Simulation summary

At the transition-state theory on r2SCAN+rVV10 (no better than guessing on published processes) level, the initial uptake of bis(cyclopentadienyl)dihydridomolybdenum after the inhibitor (dimethylamino)trimethylsilane (100 Pa; a full layer wherever it stays) on clean Mo(110) vs. amorphous SiO₂ with 4.1 OH/nm² (partial pressure of the precursor: 10 Pa) (remark: this method missed its lab check on sticking probabilities; first steps on ideal surfaces, not a film's selectivity; one patch of a glass that a learned potential made; the slab has a lower form; this approach missed its lab check on selectivity; uptake on Mo(110) is rough; uptake on SiO2 is rough) shows a log10 of the ratio of the uptake rate on Mo(110) to that on SiO₂ at 150 °C of 35.3 and a log10 of the ratio of the uptake rate on Mo(110) to that on SiO₂ at 250 °C of 28.4.